With DD-r²SCAN, we obtain for a Cu-for-Ti substitution in rutile titanium dioxide (P42/mnm, no. 136) (spin state with total moment 3 μB for defect charge 0 and 2 μB for defect charge -1) (remark: the same atoms are lower as another defect; depends on the cell's size; the host also self-traps holes; such values missed their lab check) a vertical hole photoionization energy of the defect in charge state 0 of 1.65 eV.
Calculations on a N-for-O substitution in monoclinic zirconia (O site with Zr coordination number 3 and average bond distance 2.09 Å, supercell moment 1 μB for charge 0, 0 μB for charge -1, metastable atomic arrangement for charge -1) with DD-r²SCAN (remark: one charge is never the lowest (negative U); the host also self-traps holes; such barriers missed their lab check, and real ones can be far lower) yield a nonradiative hole capture barrier in the Marcus approximation, charge state -1 before capture of 0.36 eV.
Calculations on MoBr4 + H2O2 → Mo(OOH)Br3 + HBr (gas-phase protonolysis) with transition-state theory with Eckart tunneling on PBE0-D3(BJ)//ωB97X-D3(BJ) (remark: the same calculation in ωB97M-V missed its lab check on rates) yield a base-10 logarithm of the limiting high-pressure rate constant k∞ in cm³ molecule⁻¹ s⁻¹ at 100 °C of -16.3, a base-10 logarithm of the limiting high-pressure rate constant k∞ in cm³ molecule⁻¹ s⁻¹ at 200 °C of -15.7, a base-10 logarithm of the limiting high-pressure rate constant k∞ in cm³ molecule⁻¹ s⁻¹ at 300 °C of -15.4 and a base-10 logarithm of the limiting high-pressure rate constant k∞ in cm³ molecule⁻¹ s⁻¹ at 400 °C of -15.1.
Calculations on an N vacancy near the interface of Si2N2O on Si(001) (1.4 Å into the amorphous Si2N2O from interface 1, at a site bonded to 3 Si, Fermi level at the VBM of Si, against N2 molecules) with HISS (remark: one site in one model; not checked against measurements) yield a ΔHf (q = +1) of 1.82 eV and a ΔHf (q = 0) of 3.82 eV.
With r²SCAN ΔSCF on r²SCAN+rVV10 geometries, we obtain for a C atom (in CH3O; bonded to 3 H and O) of reacted Si(nPr)(OMe)3 (split into C5H13O2Si (on W) and CH3O (on W)) on bare W(110) (coverage 0.67 per nm²) (remark: its lab check passed, but had no case like this; other products may be lower) a C 1s BE (vs. EF, one-point calibration to experiment) of 285.97 eV.
Calculations on a C atom (in C3H9Si; bonded to 3 H and Si; one of 3 alike) of the adsorbed product of the step SiMe3(NMe2) → SiMe3* + NMe2* on wurtzite (B4) ZnO with a bare (10-10) surface (θ = 0.75 nm⁻²) with HSE06 ΔSCF on r²SCAN+rVV10 geometries (remark: not checked against measurements; the product may have lower forms) yield a C 1s BE shift referenced to C attached to 3 H and one Si in TMSDMA vapor of -0.17 eV.
With r²SCAN+rVV10, we obtain for h-BN-like Al0.75Sc0.25N with 6.25% Hf and 2.08% compensating vacancies on the cation sublattice, constrained to be planar (pinned to the wurtzite polymorph's (0001) surface mesh, biaxial in-plane strain of +2%, cation disorder from a single Al32Sc12Hf3N48 SQS) (remark: the same calculation in HSE06 missed its lab check) a computed Eg (counting any defect levels) of 2.0 eV.
With r2SCAN meta-GGA, we obtain for an O atom (bonded to 2 Ga and 1 Zn; 2.89 Å from the defect) at an O vacancy holding two H (charge +2; as one H on metal and a hydroxyl; the missing O was bonded to 2 Ga and 1 Zn; nearest metals Zn at 1.7 Å, Ga at 1.8 Å, Ga at 3.0 Å, Ga at 3.1 Å and Ga at 3.6 Å) in amorphous Ga-Zn oxide (Ga:Zn = 1:1) (remark: not checked against measurements; a learned potential made the glass; includes a lasting rearrangement of the glass; without the cell's charged background, about 0.2 eV higher per unit of positive charge; with the core hole its sign may differ) an O 1s BE shift (initial state only) vs. mean O BE of the defect-free film of 0.26 eV and an initial-state oxygen 1s core-electron binding energy minus that of the same atom without the defect of 0.15 eV.